First-principles data

[the RPA on a second structure type (on r²SCAN's orbitals)] RbAuTe (P6_3/mmc): ΔE_RPA (half-Heusler) = 375 meV per atom, abs(ΔE_RPA) relative to the half-Heusler phase = 375 meV per atom